Calculated properties

* hcp Ru(10-10) with one adsorbed Ta atom per cell, cut with its top layer 0.78 Å above the next, 92 Å² surface cell: r2SCAN (remark: not checked against measurements) fraction of reflected electrons with conserved in-plane wavevector 0.61, interband reflection probability of electrons 0.53
* neutral Mg atom interacting with a neutral Fe atom in vacuum, spin-polarized (unrestricted), lowest state found: scalar-relativistic r²SCAN twice the total spin projection (2S_z) at 1 Å 2, twice the total spin projection (2S_z) at 1.1 Å 2, twice the total spin projection (2S_z) at 1.2 Å 2, twice the total spin projection (2S_z) at 1.3 Å 2, twice the total spin projection (2S_z) at 1.4 Å 2, twice the total spin projection (2S_z) at 1.5 Å 4
* initially bare W(110), then modified (added F: 1.2 per nm²), recoil ejection of F from the surface, kick along the outward normal to the F atom, which has 2 F-W bonds to the surface and is outermost, 0.85 nm² cell at 0 K, one trajectory after a recoil of 5.294 eV: r²SCAN molecular dynamics (remark: the fragment may still share charge with the slab where its flight was stopped) sphere-integrated magnetic moment on the F after 7.59 fs 0.00 μ_B, sphere-integrated magnetic moment on the F after 16.44 fs 0.00 μ_B, sphere-integrated magnetic moment on the F after 25.37 fs 0.00 μ_B, sphere-integrated magnetic moment on the F after 38.54 fs 0.00 μ_B, sphere-integrated magnetic moment on the F after 54.14 fs 0.45 μ_B
* gas-phase dissociative electron attachment e⁻ + CH3C≡CH → CH3CC⁻ + H, parent molecule: propyne: r²SCAN-D4//ωB97X-D3(BJ) (remark: not checked against measurements) minimum energy thermochemically required for the reaction at 0 K 2.94 eV
* Pd5ZnP (space group P4/mmm), r2SCAN structure: r²SCAN + SOC vF (Fermi-surface average) 6.63 ×10⁵ m/s
* gaseous MoI5⁻, anion of: molybdenum pentaiodide: ωB97M-V//ωB97X-D3(BJ) ground-state spin multiplicity (2S + 1) 3
* the reactant complex of the gas-phase silylation RhCl(PF3)2 + SiH4 → Rh(SiH3)(PF3)2 + HCl, singlet: r²SCAN-D4//ωB97X-D3(BJ) (remark: not checked against measurements) H_rel (298 K, separated reactants as zero) -83.5 kJ/mol
* CH₃CHO* → CH₃CO* + H* on Mo(110): RPBE//rev-vdW-DF2 activation energy (Ea) relative to the adsorbed reactant state 0.31 eV, apparent activation barrier, referenced to the gas-phase reactant -0.82 eV
* O-deficient, La-doped monoclinic ZrO₂ (P21/c), 6.25% of cation sites holding La and 1.56% of O sites empty for charge neutrality, lattice-matched to the polar phase's (111) plane under +1% biaxial strain, own minimum-energy orientation, cation disorder from a single Zr₃₀La₂O₆₃ SQS: r²SCAN+rVV10 cell volume normalised by the number of cation sites 34.15 Å³, σin-plane, mean (+ tensile, − compressive) -4.1 GPa
* the aqueous cleavage of the Si-Ge bond of Si(GeH3)2(OH)-GeH3 (a cluster model of SiGe) by OH⁻, 3 further explicit waters, etchant at 1 mol/L, associative path: ωB97M-V/SMD//B3LYP-D4 (remark: this method missed its lab check; ωB97M-V's barriers for Ge and SiGe are far above those from measured etch rates) largest free energy barrier at 25 °C measured from the reactants or any preceding minimum 59.0 kJ/mol, log10 of the pseudo-first-order Eyring rate constant per bond in s⁻¹ at 25 °C and 1 mol/L etchant 2.5, log_10 of the second-order transition-state theory rate constant per bond in M⁻¹ s⁻¹ (25 °C, dilute limit) 5.3
* clean (101) facet of anatase-phase TiO₂, ordered monolayer of the alcohol C4H10O (R-OH → RO* + H*, R = butyl, H* on a surface anion): r²SCAN+rVV10 on rev-vdW-DF2 geometries (remark: this kind of calculation missed its lab check; at one density or more, protons moved, so the layer isn't quite the equation's product) SAM packing density with the lowest energy per adsorbate (2.58 vs 3.45 vs 5.17) 2.58 molecules/nm²
* gas-phase reaction Zn(nPr)Cl → ZnHCl + propene: PBE0-D3(BJ) (remark: not checked against measurements) single-step barrier height in enthalpy at 298 K 202.2 kJ/mol, one-step activation entropy at 298 K and 1 bar -10 J/(mol K)
* the transition state in the aqueous cleavage of the Si-N bond of Si(OH)3-NHBH2 (a cluster model of SiBN) by H3PO4, 3 further explicit waters, etchant at 1 mol/L, direct path with no adduct; at this point: Si-O forms and Si-N breaks: ωB97M-V/SMD//B3LYP-D4 bond order (Wiberg) of the Si–N linkage to the departing fragment 0.46, q_IAO(central Si) 1.89 e, IAO charge q(N) of the leaving atom -0.85 e, WBI of the forming Si–O bond 0.18
* Ca-doped, O-deficient tetragonal Hf₀.₅Zr₀.₅O₂ (P42/nmc) with Ca on 9.38% of cation sites and compensating vacancies on 4.69% of O sites, zero stress, one Zr₁₅Hf₁₄Ca₃O₆₁ special quasirandom structure (SQS): r²SCAN+rVV10 (remark: the tetragonal cell is distorted, and is tetragonal only on average; nearer to cubic than to tetragonal) Bader charge of Ca (average) 1.60 e, Bader charge of Hf (average) 2.73 e, Bader charge of Zr (average) 2.69 e, Bader charge of O (average) -1.37 e
* organosilicate glass (SiCOH) with CH3/Si = 1/3 (Si₃₀C₁₀O₅₅H₃₀ model), one triplet O2 molecule: r²SCAN+rVV10 (remark: not checked against measurements; the glass is a bond-switching model; the search can miss sites where the gas takes an electron or reacts; in some cells what the saddle joins is unconfirmed, or the top is approximate, as no saddle converged) median percolation barrier for permeation through 5 glass cells, each measured from the free gas 0.25 eV, activation energy for permeation with ZPE correction (peak of the most favourable route through the glass, measured from the free gas, median across 5 cells) 0.28 eV, median diffusion barrier over 5 cells (highest point on the lowest-barrier path through the glass, relative to the lowest-energy site) 0.50 eV, ZPE-corrected diffusion barrier (highest point on the lowest-barrier path through the glass, relative to the most stable site, median of 5 cells) 0.52 eV
* the reaction AlH(CH3)2* → AlH(CH3)* + CH3* on Al/Ni-terminated NiAl(110) precovered with 8.5 CO per nm², 0.94 nm² cell: harmonic transition-state theory on optB88-vdW//rev-vdW-DF2 (remark: the same calculation in rev-vdW-DF2 missed its lab check on clean surfaces' barriers; the layer rearranges into a higher form than its reference, and a lower one may exist) log10 kb (s⁻¹ per site, unit coverages) at 300 °C 9.9